DFT results

| crystal | case | method | remark | result |
|---|---|---|---|---|
| Ru(0001), with a quarter layer of O in hcp hollows (2×2) | surface Ru atom (bonded to O and 9 Ru, and to B of the adsorbate; 1.2 Å below the adsorbate-free surface's top heavy atom) beside reacted BH3 (split into BH2 (on O and Ru) and H (on Ru)), coverage 0.99 per nm² | RPBE ΔSCF on r2SCAN+rVV10 geometries | its lab check passed, but had no case like this; other products may be lower | Ru 3d5/2 binding energy (referenced to the Fermi level, calibrated to one measured line) 280.06 eV; Ru 3d5/2 binding energy shift relative to the substrate peak 0.06 eV |
| RuAl(110) (clean surface) | surface Ru atom (bonded to 6 Al and 4 Ru, and to O of the adsorbate; level with the adsorbate-free surface's top heavy atom) beside intact adsorbed Ti(OMe)4, coverage 1.00 per nm² | PBEsol ΔSCF on r2SCAN+rVV10 geometries | its lab check passed, but had no case like this; its calibration, in a metal, may not carry over | Ru 3d5/2 binding energy (referenced to the Fermi level, calibrated to one measured line) 278.86 eV |